Simulation summary

Mo(110), with half a layer of O in threefold hollows (2×1), one impact of a neutral 25 eV Kr atom, incident along the normal, on a line that passes 0.97 Å from Mo 0.1 Å below the top and 1.70 Å from Mo at the top, slab at 0 K by r²SCAN molecular dynamics (remark: one trajectory, not a mean) => final KE of the retained atoms (t = 376 fs) 5.94 eV, change in potential energy ΔU at the end of the trajectory, t = 376 fs 8.66 eV, accumulated damping loss E_damp to the surrounding solid at the last time step (t = 376 fs) 7.76 eV
bare Si(100), with buckled dimers (p(2×2)), one impact of a neutral 50 eV Xe atom, incident along the normal, aimed at a point 0.1 Å from the highest Si atom, on a line that passes 0.10 Å from Si at the top and 1.82 Å from Si 1.4 Å below the top, slab at 0 K by r²SCAN molecular dynamics (remark: the slab is thin for this impact; one trajectory, not a mean) => final KE of the retained atoms (t = 546 fs) 7.07 eV, change in potential energy ΔU at the end of the trajectory, t = 546 fs 22.66 eV, accumulated damping loss E_damp to the surrounding solid at the last time step (t = 546 fs) 19.90 eV
monolayer graphene in vacuum, one impact of a neutral 15 eV Ar atom, 0 K slab, normal-incidence trajectory whose line lies 1.10 Å and 1.11 Å from two C atoms at the top by r²SCAN molecular dynamics (remark: one trajectory, not a mean) => final KE of the retained atoms (t = 152 fs) 8.59 eV, change in potential energy ΔU at the end of the trajectory, t = 152 fs 4.11 eV, accumulated damping loss E_damp to the surrounding solid at the last time step (t = 152 fs) 0.94 eV
clean (111) surface of copper, one impact of a neutral 25 eV Xe atom, incident perpendicular to a 0 K slab, targeted 0.1 Å from the uppermost Cu atom, undeflected path passing 0.10 Å from a top Cu atom and 1.36 Å from one 2.1 Å below the top by r²SCAN molecular dynamics (remark: one trajectory, not a mean) => final KE of the retained atoms (t = 616 fs) 3.10 eV, change in potential energy ΔU at the end of the trajectory, t = 616 fs 4.90 eV, accumulated damping loss E_damp to the surrounding solid at the last time step (t = 616 fs) 14.93 eV
hydroxylated monoclinic HfO2(-111), with 2.3 terminal OH and 2.3 bridging OH per nm², after 4.6 exchanges per nm² of OH for F, one impact of a neutral 25 eV Ar atom, incident along the normal, on a line that passes 1.81 Å from O 0.2 Å below the top and 0.91 Å from O 1.0 Å below the top, slab at 0 K by r²SCAN molecular dynamics (remark: one trajectory, not a mean) => final KE of the retained atoms (t = 245 fs) 8.66 eV, change in potential energy ΔU at the end of the trajectory, t = 245 fs 9.46 eV, accumulated damping loss E_damp to the surrounding solid at the last time step (t = 245 fs) 3.69 eV
a-SiO₂ surface with 4.1 Si-CH₃ moieties per nm², one impact of a neutral 5 eV H atom, perpendicular incidence, aimed 0.1 Å off the highest Si atom, path 1.28 Å from H (1.7 Å above the top) and 1.40 Å from C (0.8 Å above the top), substrate at 0 K by r²SCAN molecular dynamics (remark: one trajectory, not a mean; a learned potential made the glass) => final KE of the retained atoms (t = 83 fs) 0.22 eV, change in potential energy ΔU at the end of the trajectory, t = 83 fs 0.27 eV, accumulated damping loss E_damp to the surrounding solid at the last time step (t = 83 fs) 0.01 eV
monolayer WSe₂, one impact of a neutral 50 eV Ar atom, incidence along the surface normal, lateral distance 1.12 Å to an Se at the top and 1.16 Å to a W 1.7 Å below the top, slab temperature 0 K by r²SCAN molecular dynamics (remark: one trajectory, not a mean) => final KE of the retained atoms (t = 548 fs) 9.33 eV, change in potential energy ΔU at the end of the trajectory, t = 548 fs 28.00 eV, accumulated damping loss E_damp to the surrounding solid at the last time step (t = 548 fs) 5.04 eV